According to HSE06 hybrid DFT, orthorhombic La2CuOsSi6 in Amm2, No. 38 has a calculated band gap of 0.00 eV. At the r²SCAN+D3(BJ) level, trigonal InGa5Sb6 in P3m1, No. 156 ((10-10) in-plane biaxial strain of -2%) shows an energy relative to the unstrained cell of 8.713 meV/atom and a mean in-plane stress, positive in tension of -2.374 GPa. According to PET-OMat-S (machine-learned potential), tetragonal HfNbO4 in I4_1md, No. 109 has a volume of 12.6 Å³/atom. At the DFT (PBEsol) level, monoclinic CsRbAu2Te2Se4 in C2, No. 5 (uniaxial [100] strain of +1%) shows a volume of 31.1 Å³/atom. According to optB88-vdW, SrAuGe3 in I4mm has an energy of formation of -0.41 eV/atom. At the TASK level, B5N4Sb in I-4 shows a mean electron mass of 0.34 m_e. At the r2SCAN meta-GGA level, trigonal Sn3Mg3S5Te in P3m1, No. 156 shows a density of 3.447 g/cm³, a mean distance to the nearest neighbour of 2.583 Å, a lattice constant a of 4.034 Å, a lattice constant c of 24.51 Å and a mean distance from the Sn site to its 4 nearest neighbours of 2.946 Å. According to HSE06 hybrid DFT, Zn2InAl2 in I4/mmm has an energy of formation of 0.08 eV/atom.